| Crystal | Symmetry | System | Theory | Remark | Result | experimental value |
|---|---|---|---|---|---|---|
| MoVC₂ | - | thin film exposing the (101̄0) face, about 10 Å thick, with silicon in place of the outermost carbon | DFT-HSE06 | - | work function 4.93 eV | - |
| tungstia | P4/nmm, tetragonal | - | DFT-r2SCAN | - | transverse acoustic velocity v_T in polycrystalline form 3.814 km s⁻¹; Debye temperature from elastic constants 523.6 K | WO3 (phase not stated): Debye temperature 380 K (1 to 55 K, calorimetric, heat capacity) |
| Mg₅GaSn | P4/mmm, tetragonal | In on the Ga site, 1 out of 8 | AM05 | doubtful: it includes the strain energy of another functional's geometry | substitution energy 0.36 eV | - |
| TiNbNi₂Zn₂ | P3̄m1, trigonal | (112̄0) surface plane, thickness t = 8.5 Å | r²SCAN+rVV10 | - | work function 4.87 eV | - |
| MnRh | Pm-3m | neutral Rh vacancy, 32-atom cell | DFT (LDA) | - | density of states N(E) averaged over approximately E_F ± 0.4 eV 0.935 states/eV per atom; spin polarization ratio near the Fermi energy 52.94 %; total spin moment per cell 61.41 μ_B; maximum site-projected spin moment 3.279 μ_B | - |
| Rb₂RuCl₄Br₂ | I4/mmm, tetragonal | (100) surface plane, thickness t = 10.7 Å | DFT-PBEsol | - | surface formation energy 0.11 J/m² | - |
| Pb₂SrCaTe₄ | P2/m, monoclinic | - | DFT-PBEsol | - | incompressibility 41 GPa | - |
| Bi₂IBr₅ | P1, triclinic | - | r²SCAN+D3(BJ) | - | conduction-band effective mass 0.70 m₀ | - |